Simulation summary

When F bound to the C vacancy in Ti2AlC (space group P63/mmc, No. 194) (F adjacent to 6 Ti) is calculated with r2SCAN, the vibrational energy ħω of F in the fixed host (lowest of three modes) is 34 meV, the vibrational energy ħω of F in the fixed host (middle of three modes) is 43 meV and the vibrational energy ħω of F in the fixed host (highest of three modes) is 43 meV.